Ge5As3 [P4/mmm], P4/mmm order with 42% unlike pairs | r2SCAN meta-GGA (remark: doubtful: it includes the strain energy of another functional's geometry) | formation energy: 0.26 eV per atom
Ga3AlSb4 [Cm], +1.2% biaxial strain in the (001) plane | HSE06@PBE | computed VBM–CBM gap: 0.69 eV
trigonal CdZn5O6 [P3m1], -0.5% isotropic strain within the (0001) plane | GGA-PBE | unit-cell edge length a: 3.314 Å | lattice parameter c: 16.44 Å | crystal density: 5.685 g/cm3 | average nearest-neighbour interatomic distance: 2.011 Å | d_min(Zn–first shell): 1.975 Å | longest Zn–neighbour distance in the first coordination sphere: 2.019 Å
orthorhombic Pb3HfF10 [Pmmm] | DFT-LDA (remark: doubtful) | orientationally averaged effective hole mass (harmonic average): 1.742 mₑ
rhombohedral Mg6ZnS7 [R-3m] | GGA-PBE | orientationally averaged effective hole mass (harmonic average): 0.966 mₑ
hexagonal WMoCo6 [P-6m2], (0001)-plane biaxial strain: +1%, cell clamped out of plane | GGA-PBEsol | DOS near EF (about ±0.2 eV): 0.751 states/eV per atom | spin polarization ratio near the Fermi energy: -8.62 % | maximum local spin moment: 0.350 μB | E_strained − E_unstrained: 4.376 meV/atom | avg. in-plane stress (+ = tension): 6.807 GPa
orthorhombic TiZr [Pmmn] | GGA-PBEsol | DOS near EF (about ±0.2 eV): 1.136 states/eV per atom
monoclinic BaTiO2S [Pm], -0.8% axial strain in the [010] direction | SevenNet-0 (machine-learned potential) | E_strained − E_unstrained: 0.312 meV/atom | longitudinal stress in uniaxial tension (+) or compression (−): -0.709 GPa